Q: What does DFT-r2SCAN give for Ba₇InB₆O₁₈ (R3̄)?
A: The calculated energy gap is 0.00 eV.

Q: What does DFT-HSE06 give for Cu₄La₂Ge₃Si (P4̄m2)?
A: The calculated energy gap is 0.00 eV.

Task: estimate the DFT-r2SCAN result for BiTi₇ (I4/mmm).
Answer: calculated energy gap 0.00 eV

Task: estimate the DFT-r2SCAN result for Sc2MgHf (R-3m).
Answer: calculated energy gap 0.00 eV

Task: estimate the DFT-r2SCAN result for SrNiPdP2 (I-4m2).
Answer: calculated energy gap 0.00 eV

Task: estimate the DFT-HSE06 result for BaAu2F8 (I422).
Answer: calculated energy gap 4.53 eV

Q: What does DFT-HSE06 give for Ge4SeS3 (P-1)?
A: The calculated energy gap is 1.63 eV.

Task: estimate the DFT-HSE06 result for orthorhombic lanthanum borate.
Answer: calculated energy gap 6.68 eV

Q: What does DFT-r2SCAN give for Sc(SO4)(OH) (C2/c)?
A: The calculated energy gap is 5.16 eV.

Task: estimate the DFT-HSE06 result for ZrFe2Si2 (I4/mmm).
Answer: calculated energy gap 0.00 eV

Q: What does DFT-HSE06 give for C₁₄H₁₄CdN₄S₂ (P2₁/c)?
A: The calculated energy gap is 4.49 eV.

Q: What does DFT-HSE06 give for ScDy₃Li₄Se₈ (R3̄m) (remark: 4f levels left out)?
A: The calculated energy gap is 2.22 eV.

Task: estimate the DFT-HSE06 result for Hf₃PTe₃ (I4₁32).
Answer: calculated energy gap 0.08 eV

Task: estimate the DFT-HSE06 result for Cs3ScU2Te6 (C2/m).
Answer: calculated energy gap 1.16 eV

Task: estimate the DFT-HSE06 result for Fe₅CaSi₃ (Cmcm).
Answer: calculated energy gap 0.00 eV

Q: What does DFT-HSE06 give for Sr₆PN₂I₃ (C2/m)?
A: The calculated energy gap is 2.64 eV.

Task: estimate the DFT-HSE06 result for SnK₂GeBr₆ (R3).
Answer: calculated energy gap 2.16 eV

Q: What does DFT-HSE06 give for CrGa₂Cl₈ (C2/m)?
A: The calculated energy gap is 3.49 eV.

Task: estimate the r²SCAN+rVV10 result for La₄CaTe₅ (I4/m).
Answer: calculated energy gap 0.00 eV

Q: What does DFT-r2SCAN give for Ni (P63/mmc)?
A: The calculated energy gap is 0.00 eV.
In experiments on Ni (Fm-3m), the band gap is 0 eV (a metal, no gap).

Task: estimate the DFT-r2SCAN result for Cu₃YPb₂Ba₂O₈ (P222₁).
Answer: calculated energy gap 0.41 eV

Task: estimate the DFT-r2SCAN result for CrFeRuGe (F-43m).
Answer: calculated energy gap 0.00 eV

Q: What does DFT-HSE06 give for C₆H₁₈Cl₄P₂Si (P2₁/c)?
A: The calculated energy gap is 5.55 eV.

Q: What does DFT-r2SCAN give for Zr₇Hf₂Sc (Immm)?
A: The calculated energy gap is 0.00 eV.